Computed values

## H/Si(110) (H-capped everywhere but the reacting site), band of the antisymmetric C-H stretch of CH3 bonded to Si (2 modes per cell) at the reacting site after the step SiH3CH3(g) → SiH2CH3* + H* (at two bonded surface atoms (bare Si and bare Si)), cell covering 1.3 square nanometres
r2SCAN+rVV10 results
remark: the product may have lower forms
intensity-weighted centroid of the harmonic frequencies: 3108 cm⁻¹
band position with Morse anharmonic correction: 2980 cm⁻¹
harmonic frequency with H replaced by D: 2300 cm⁻¹

## (101) surface of α-cristobalite SiO2 with 4.9 Q³ silanols/nm², gain peak (mostly the umbrella of CH3 bonded to C) in the infrared difference spectrum (after less before, reacting groups only, field normal to the surface, 20 cm-1 line width) of the step O-H* + Si(nPr)Cl3 → O-Si(nPr)Cl2* + HCl, cell covering 1.6 square nanometres
r2SCAN+rVV10 results
remark: such values missed their lab check in r2SCAN+rVV10; the product may have lower forms
wave number (harmonic): 1394 cm⁻¹